[r2SCAN+rVV10] lone calcium atom on a free-standing one-layer 1T-SnS2 membrane with one missing S atom in the top face, as adsorbed, bottom-side approach: q_Bader(Ca) = 1.53 e, Hirshfeld spin population of Ca, N↑ − N↓ = 0.00 Bohr magnetons, total magnetic moment = 0.0 Bohr magnetons, shortest Ca–S interatomic distance = 2.57 Å
[DFT-r2SCAN] alpha-Al2O3, N(O)-Ca(Al), charge 0, atom: Ca with 5 O at 2.10 to 2.42 Å and 1 N at 2.21 Å, part of the defect: ground-state q_Bader(Ca) = 1.50 e
[DFT-r2SCAN] monoclinic O2Zr, F(O)-Ca(Zr), charge -1, on the O site with 3 Zr at 2.05 to 2.16 Å, atom: Ca with 6 O at 2.20 to 2.39 Å and 1 F at 2.24 Å, part of the defect: ground-state q_Bader(Ca) = 1.58 e